- Ca12Al14O33 (I-4): DFT-r2SCAN E above hull 17 meV per atom, atomization energy per atom 6.16 eV per atom, theoretical density 2.69 g/cm^3; vs experiment: Ca12Al14O33 (cubic, I-43d): density 2.69 g/cm³ (may contain some hydroxyl)
- ordered Hf0.75Ti0.25Al2 (R3m): DFT-r2SCAN abs. cross section per particle volume (small sphere in water, 400–700 nm) 11 μm²/μm³, abs. cross section per particle volume (small sphere in water, 700–1350 nm) 3.4 μm²/μm³
- Mg2Ir3Sn2 (R-3m): DFT-r2SCAN interband imaginary permittivity ε″ at 0.5 eV 48, interband imaginary permittivity ε″ at 0.75 eV 29, interband imaginary permittivity ε″ at 1 eV 15, interband imaginary permittivity ε″ at 1.25 eV 14, interband imaginary permittivity ε″ at 1.5 eV 20, interband imaginary permittivity ε″ at 2 eV 18
- CuOsF7 (Imma): r2SCAN+U nearest-neighbour Cu–F distance 1.85 angstrom, nearest-neighbour Os–F distance 1.86 angstrom